TASK gives Ba2ZrBiO6 (space group P21/c) an electronic density of states near the Fermi level (within about 0.4 eV) of 0.191 states/eV per atom.

DFT (PBEsol) predicts that Zr3PdSi3 (space group C2/m) (+4.5% biaxial strain in the (001) plane, other dimensions held) has an electronic density of states near the Fermi level (within about 0.4 eV) of 0.495 states/eV per atom, an energy relative to the unstrained structure of 71.68 meV per atom and an average in-plane normal stress (+ tensile, − compressive) of 13.53 GPa.

DFT (r2SCAN) gives CdSb2 (space group Pa-3) an electronic density of states near the Fermi level (within about 0.4 eV) of 0.591 states/eV per atom and an energy per atom referenced to the I4122 structure of 198.7 meV per atom.

HSEsol gives NbVTi4Si2C8 (space group Pm) an electronic density of states near the Fermi level (within about 0.4 eV) of 0.226 states/eV per atom.

DFT (PBEsol) gives V6PdSn (space group P3) an electronic density of states near the Fermi level (within about 0.4 eV) of 1.251 states/eV per atom.

DFT (PBEsol) gives Ba3NbFe2S9 (space group P-3m1) (at 0.5 GPa) an electronic density of states near the Fermi level (within about 0.4 eV) of 0.556 states/eV per atom, a spin polarisation of the electronic states near the Fermi level of -31.65 % and a maximum local spin moment of 2.624 μB.

DFT (PBEsol) predicts that Ti5Ru7 (space group P-3m1) has an electronic density of states near the Fermi level (within about 0.4 eV) of 1.110 states/eV per atom.

DFT (r2SCAN) predicts that ordered Hf0.625Zr0.375N (space group P2/m) (-1.5% biaxial strain in the (001) plane) has an electronic density of states near the Fermi level (within about 0.4 eV) of 0.274 states/eV per atom, an energy relative to the unstrained structure of 8.530 meV per atom and an average in-plane normal stress (+ tensile, − compressive) of -7.685 GPa.